Calculations on the reaction P-O + H2 → P-H + H-O of one molecule with one P-O bond in borophosphosilicate glass (BPSG) with 3 B and 2 P atoms per 14 Si atoms (Si28B6P4O75 cell) (at one 1.56 Å bond of the attacked PO4 unit, selected for low transition-state energy, the leaving O bridging 1 P and 1 Si at an angle of 152°) with r2SCAN on r2SCAN+rVV10 geometries (remark: not checked against measurements; the glass is a bond-switching model) yield an initial-state energy (molecule next to the bond) referenced to the free gas and the bare glass of 0.39 eV. With rev-vdW-DF2 on r2SCAN+rVV10 geometries, we obtain for the reaction Si-N + NH3 → Si-NH2 + H-N of one molecule with one Si-N bond in a-SiCN:H with 21 at.% H (modeled as Si46N32C26H28) (single representative site, bond length 1.73 Å, nearest neighbors 1 H, 2 N and 1 C for the attacked Si and 3 Si for the leaving N, Si–N–Si angles of 123° and 126° with the breaking bond) (remark: not checked against measurements; the glass is a bond-switching model; other bonds change too; this glass's gap and easiest reactions may be those of defects) an initial-state energy (molecule next to the bond) referenced to the free gas and the bare glass of 1.80 eV. Calculations on the reaction Si-N + H2O → Si-OH + H-N of one molecule with one Si-N bond in Hf2Si2O5N2 in non-crystalline form (at one 1.78 Å bond picked for a low transition state and for a low product, with the attacked Si bonded to 3 O and 1 N, and the leaving N to 3 Si at angles of 116° and 120° to the bond) with PBE0-D3(BJ) on r2SCAN+rVV10 geometries (remark: not checked against measurements; a learned potential made the glass; the search is unsure in glasses with a metal) yield an initial-state energy (molecule next to the bond) referenced to the free gas and the bare glass of -0.40 eV. Calculations on the reaction Si-O + NH3 → Si-NH2 + H-O of one molecule with one Si-O bond in Si40O40N18C10H14 model of amorphous SiOCN with 11 at.% hydrogen (at one 1.68 Å bond picked for a low transition state, with the attacked Si bonded to 2 O, 1 N and 1 C, and the leaving O to 2 Si at an angle of 153° to the bond) with PBE0-D3(BJ) on r2SCAN+rVV10 geometries (remark: not checked against measurements; the glass is a bond-switching model; other bonds change too) yield an initial-state energy (molecule next to the bond) referenced to the free gas and the bare glass of -0.42 eV. Calculations on the reaction Si-O + HF → Si-F + H-O of one molecule with one Si-O bond in organosilicate glass (SiCOH) with two methyl groups to three Si (modelled as Si27C18O45H54) (at one 1.63 Å bond picked for a low transition state, with the attacked Si bonded to 3 O and 1 C, and the leaving O to 2 Si at an angle of 134° to the bond) with r2SCAN+rVV10 (remark: not checked against measurements; the glass is a bond-switching model) yield an initial-state energy (molecule next to the bond) referenced to the free gas and the bare glass of -0.44 eV. Calculations on the reaction Si-O + H2 → Si-H + H-O of one molecule with one Si-O bond in amorphous organosilicate dielectric (SiCOH) containing one -CH3 group per silicon atom (simulated as Si22C22O33H66) (attack at the Si of one SiO3C1 unit, 1.63 Å bond picked for low saddle-point energy, leaving O shared by 2 Si with a bridging angle of 132°) with PBE0-D3(BJ) on r2SCAN+rVV10 geometries (remark: not checked against measurements; the glass is a bond-switching model) yield an initial-state energy (molecule next to the bond) referenced to the free gas and the bare glass of -0.12 eV. Calculations on the reaction Si-CH3 + NH3 → Si-NH2 + CH4 of one molecule with one Si-CH3 bond in hydrogenated amorphous silicon carbide (SiC:H) with 42% H (modelled as Si40C44H60) (at one 1.88 Å bond picked as typical, with the attacked Si bonded to 4 C, and the leaving C to 3 H and 1 Si at angles of 106°, 108° and 120° to the bond) with rev-vdW-DF2 on r2SCAN+rVV10 geometries (remark: not checked against measurements; the glass is a bond-switching model) yield an initial-state energy (molecule next to the bond) referenced to the free gas and the bare glass of 0.08 eV. With r2SCAN+rVV10, we obtain for the reaction Si-N + H2S → Si-SH + H-N of one molecule with one Si-N bond in a-SiCN:H with 39 at.% H (modeled as Si36N22C28H54) (cleavage of one typical 1.75 Å bond between the attacked Si (bonded to 1 N, 3 C) and N (bonded to 3 Si, at 119° and 143° to the cleaved bond)) (remark: not checked against measurements; the glass is a bond-switching model) an initial-state energy (molecule next to the bond) referenced to the free gas and the bare glass of -0.22 eV. With rev-vdW-DF2 on r2SCAN+rVV10 geometries, we obtain for the reaction Si-Si + H2O → Si-OH + H-Si of one molecule with one Si-Si bond in silicon-rich hydrogenated amorphous silicon nitride (SiN:H) with 13% H (modelled as Si52N56H16) (at one 2.37 Å bond picked for a low product, with the attacked Si bonded to 3 N and 1 Si, and the leaving Si to 3 N and 1 Si at angles of 98°, 98° and 117° to the bond) (remark: not checked against measurements; the glass is a bond-switching model) an initial-state energy (molecule next to the bond) referenced to the free gas and the bare glass of 0.54 eV. Calculations on the reaction Si-O + HCl → Si-Cl + H-O of one molecule with one Si-O bond in SiO2 in non-crystalline form (attack at the Si of one SiO4 unit, 1.63 Å bond picked for low final-state energy, leaving O shared by 2 Si with a bridging angle of 143°) with r2SCAN+rVV10 (remark: not checked against measurements; a learned potential made the glass) yield an initial-state energy (molecule next to the bond) referenced to the free gas and the bare glass of -0.47 eV. Calculations on the reaction Si-N + H2 → Si-H + H-N of one molecule with one Si-N bond in Si28B24N54C8H10 model of amorphous SiBCN with 8 at.% hydrogen (single site selected for low E_TS, d(Si–N) = 1.86 Å, attacked Si bonded to 3 N + 1 C, leaving N to 3 Si, ∠Si–N–Si = 107° and 119° from this bond) with r2SCAN on r2SCAN+rVV10 geometries (remark: not checked against measurements; the glass is a bond-switching model; this glass's gap and easiest reactions may be those of defects) yield an initial-state energy (molecule next to the bond) referenced to the free gas and the bare glass of 0.10 eV. Calculations on the reaction Ge-O + HF → Ge-F + H-O of one molecule with one Ge-O bond in amorphous GeO2 (at one 1.76 Å bond picked for a low transition state, with the attacked Ge bonded to 4 O, and the leaving O to 2 Ge at an angle of 110° to the bond) with rev-vdW-DF2 on r2SCAN+rVV10 geometries (remark: not checked against measurements; a learned potential made the glass; other bonds change too) yield an initial-state energy (molecule next to the bond) referenced to the free gas and the bare glass of -0.59 eV. Calculations on the reaction Si-OH + NH3 → Si-NH2 + H2O of one molecule with one Si-OH bond in a-SiO2 with OH:Si = 1:6 (Si36O75H6 cell) (for a single site chosen for its low-energy transition state, bond length 1.61 Å, the Si under attack bound to 4 O and the departing O to 1 H and 1 Si at 125° to that bond) with rev-vdW-DF2 on r2SCAN+rVV10 geometries (remark: not checked against measurements; the glass is a bond-switching model; other bonds change too) yield an initial-state energy (molecule next to the bond) referenced to the free gas and the bare glass of -0.25 eV. With PBE0-D3(BJ) on r2SCAN+rVV10 geometries, we obtain for the reaction Mg-O + H2O → Mg-OH + H-O of one molecule with one Mg-O bond in CaMgSi2O6 in non-crystalline form (at one 2.01 Å bond picked as typical, with the attacked Mg bonded to 6 O, and the leaving O to 1 Si, 2 Mg and 1 Ca at angles of 100°, 110° and 126° to the bond) (remark: not checked against measurements; a learned potential made the glass; other bonds change too; the search is unsure in glasses with a metal) an initial-state energy (molecule next to the bond) referenced to the free gas and the bare glass of 0.09 eV. With r2SCAN on r2SCAN+rVV10 geometries, we obtain for the reaction Si-O + H2O → Si-OH + H-O of one molecule with one Si-O bond in amorphous Si4O5N2 (at one 1.64 Å bond picked for a low transition state, with the attacked Si bonded to 3 O and 1 N, and the leaving O to 2 Si at an angle of 94° to the bond) (remark: not checked against measurements; a learned potential made the glass) an initial-state energy (molecule next to the bond) referenced to the free gas and the bare glass of -0.39 eV.